Computed values

A neutral vacancy on the F sublattice (site 1 of 2) in lithium hexafluoroplatinate(IV) (Li2PtF6) (P4_2/mnm) (vs. pure elements, 36 atoms/cell) was studied in r²SCAN, where its formation energy equals 3.45 eV.
Within HSE06, a neutral vacancy on the Cl sublattice (1-fold site) in MnGe2Cl6 (C2/m) (vs. pure elements, 27 atoms/cell) (remark: doubtful: it includes the strain energy of another functional's geometry) is found to have a formation energy of 3.77 eV.
A neutral vacancy on the Ge sublattice in La3CoGa3Ge2 (P31m) (vs. pure elements, 27 atoms/cell) was studied in PET-OMat-S (machine-learned potential), where its formation energy equals 1.48 eV.
Within r²SCAN, a neutral N interstitial in Ti6CSb2 (P-62m) (27-atom cell, from the pure elements) is found to have a formation energy of -1.82 eV.
A neutral Nb vacancy (next to 4 C and 1 N) in TiNbCN (P-6m2) (36-atom cell, from the pure elements) was studied in vdW-DF-C09 (remark: doubtful: it includes the strain energy of another functional's geometry), where its formation energy equals 4.69 eV.
A neutral vacancy on the Sb sublattice (site 2 of 4) in ordered Ga0.75Al0.25Sb (Pm) (vs. pure elements, 32 atoms/cell) was studied in r2SCAN+D4, where its formation energy equals 3.34 eV.
A neutral O vacancy (next to 3 Mg and 3 V) in Mg2VO3 (C2/m) (48-atom cell, from the pure elements) was studied in r²SCAN (remark: doubtful: it includes the strain energy of another functional's geometry), where its formation energy equals 6.29 eV.
Within optB88-vdW, a neutral vacancy on the Ge sublattice (site 1 of 3) in Ca2NbPt3Ge4 (P-4m2) (vs. pure elements, 30 atoms/cell) (remark: doubtful: it includes the strain energy of another functional's geometry) is found to have a formation energy of 0.44 eV.